DFT results

HSE06 run on C4H6AgN3O5 (Pnma) finished: computed lowest direct bandgap = 4.22 eV, computed band-gap energy (incl. SOC) = 4.17 eV
r2SCAN run on Ca3N4 (C2/m) finished: mean atoms-in-molecules (AIM) charge on Ca = 1.43 e, mean atoms-in-molecules (AIM) charge on N = -1.07 e
r²SCAN+rVV10 shifted to the HSE06 gap run on BaAgRhCl6 (P312) finished: n⊥c (λ = 589 nm) = 1.99, index of refraction along c at a wavelength of 589 nm = 1.94
r2SCAN run on Cu2In2Sr (C2/m) finished: enthalpy of formation = -0.29 eV/atom